First-principles data

## Mo2TiTa3 [P4/mmm]
EAM (force field) results
volume: 17 Å3/atom

## SrAu2SiS3Se [P1]
r²SCAN0+SOC results
volume: 25 Å3/atom

## ZrS3 [P21/m], -1% uniaxial strain along [100]
r²SCAN+D3(BJ) results
volume: 21 Å3/atom

## AgAt [F-43m]
LDA+SOC results
volume: 35 Å3/atom

## LaLuSbBi [Cm]
HSE06 results
volume: 32 Å3/atom

## GaMn2AgTe4 [I-42m]
MACE-MPA-0 (machine-learned potential) results
remark: not the ground state
volume: 32 Å3/atom

## Ti3N [P6322]
TM results
volume: 14 Å3/atom

## W6AlSi [Pm-3]
LDA results
volume: 15 Å3/atom

## Al6IrRuFe4 [I4/mmm]
PBEsol results
volume: 12 Å3/atom

## GaZnHfMg [Pmmm], (010)-plane biaxial strain: +1.5%
AM05 results
volume: 17 Å3/atom

## Rb2CsAs [Fm-3m]
HSE12s results
volume: 40 Å3/atom

## In2Si2S3O3 [P1]
SevenNet-0 (machine-learned potential) results
volume: 18 Å3/atom

## CuKS [Cmcm]
SevenNet-l3i5 (machine-learned potential) results
volume: 31 Å3/atom

## ScInAg2O4 [P-3m1]
r2SCAN results
volume: 14 Å3/atom

## La2Gd2ON3 [Pm]
r2SCAN results
volume: 17 Å3/atom

## ordered MgS0.2Se0.8 [R3m]
optB88-vdW results
volume: 26 Å3/atom

## SnPt5Sb [P4/mmm]
PBEsol results
volume: 17 Å3/atom

## Na2Ga2S3Se [R3m]
r²SCAN+D3(BJ) results
volume: 25 Å3/atom

## Hg3ZnS2Te2 [Pmm2]
PBEsol results
volume: 28 Å3/atom

## InAgAu2Pd [P3m1]
r2SCAN results
volume: 20 Å3/atom

## MgBaSe2O6 [R-3]
r²SCANh+SOC results
volume: 15 Å3/atom

## ordered Sn0.25Si0.75 [Pmmn], (010)-plane biaxial strain: -2.25%
HSE06 results
volume: 23 Å3/atom

## Mg3Ca5Si4 [P-43m]
HSE06 results
volume: 27 Å3/atom

## GaMn2Cr [Fm-3m]
r²SCAN-L results
remark: doubtful
volume: 14 Å3/atom

## ZrY2P3 [Fmmm]
HSE06 results
volume: 21 Å3/atom

## Au3Mg2Sb [P-3m1]
HSE06 results
volume: 19 Å3/atom

## V3Ta4 [P6/mmm]
r2SCAN results
volume: 16 Å3/atom

## Al2Ga4N5Sb [P3m1]
HSE06 results
volume: 14 Å3/atom

## BeCaBaSb2 [Cmc21], (100)-plane biaxial strain: +1.6%
HISS results
volume: 31 Å3/atom

## Y2ScPt6Pd3 [C2/m], -0.75% biaxial strain in the (010) plane
HSE06 results
volume: 17 Å3/atom

## InGaS3 [Cmc21]
HSE06+D3 results
volume: 23 Å3/atom

## BiTl2YS4 [P2/m]
SevenNet-0 (machine-learned potential) results
volume: 27 Å3/atom